DFT results

| Compound | Space group | Method | Remark | Bulk modulus [GPa] | expt. |
|---|---|---|---|---|---|
| LiLuS2 | R-3m | hybrid DFT (HSE06) | - | 53 | - |
| La3AuGa2 | P4/mmm | PET-MAD-S 1.6 (machine-learned potential) | - | 54 | - |
| TiWMoAl | F-43m | DFT-PBEsol | - | 205 | - |
| Zr2MoB6 | P6/mmm | DFT-PBEsol | - | 268 | - |
| AlBiSe | P21/m | rVV10 | - | 20 | - |
| Rb2ZrCl6 | I4/m | hybrid DFT (HSE06) | - | 8 | - |
| Ta2Co3Cu3 | Cm | PET-OMat-S (machine-learned potential) | - | 197 | - |
| CuGaSe2 | I-42m | hybrid DFT (HSE06) | - | 30 | CuGaSe2 (chalcopyrite, I-42d): bulk modulus = 71 GPa |
| Ti5Au2Al | I4/mmm | DFT-PBEsol | - | 134 | - |
| Ca2Pt2GaSn3 | Cm | PET-MAD-S 1.6 (machine-learned potential) | - | 63 | - |
| ScSbTe | Pnma | PET-OMAD-S (machine-learned potential) | - | 67 | - |
| Bi3SeS3 | P21/m | DFT (r2SCAN) | - | 39 | - |
| Rb2LiHgF6 | Fm-3m | SevenNet-0 (machine-learned potential) | - | 33 | - |
| Sr2Ca4SeTe5 | C2/m | PET-MAD-S 1.6+D3(BJ) (machine-learned potential) | - | 41 | - |
| Ga4BNP4 | Cm | MACE-MPA-0 (machine-learned potential) | - | 84 | - |
| AcLaTl2Se4 | P2/m | SevenNet-l3i5 (machine-learned potential) | - | 30 | - |
| Au13Cu2 | P-1 | EAM (force field) | - | 184 | - |
| CuIn2 | Fm-3m | DFT-PBEsol | - | 70 | - |
| Hg3S2Se | Cmc21 | DFT-PBEsol | - | 57 | - |
| Hg2SnGeAsP3 | P1 | MACE-MPA-0+D3(BJ) (machine-learned potential) | - | 71 | - |
| Lu2SeS | P4/mmm | DFT-PBEsol | - | 102 | - |
| ZnGa2Se2S2 | P-42m | SevenNet-l3i5 (machine-learned potential) | - | 45 | - |
| SrYCuSe3 | P21/m | PET-OMat-S (machine-learned potential) | - | 47 | - |
| Rh3Zn2Al | Cmmm | PET-OMAD-S (machine-learned potential) | - | 189 | - |
| Hf2ZrIn3 | Cmmm | DFT-PBEsol | - | 107 | - |
| AuHgS | C2/m | DFT (r2SCAN) | - | 32 | - |
| InGa3AsSb3 | Cm | PET-MAD-S 1.6 (machine-learned potential) | - | 45 | - |
| AgCdHgAlS4 | Ama2 | PET-OMat-S (machine-learned potential) | - | 47 | - |
| Sc4Co2Cu | R-3m | DFT-PBEsol | - | 99 | - |
| CrRuIrGa | F-43m | DFT (r2SCAN) | not the ground state | 251 | - |
| LaInSe2 | R-3m | DFT-PBEsol | - | 38 | - |
| AgCu5 | P4/mmm | EAM (force field) | - | 109 | - |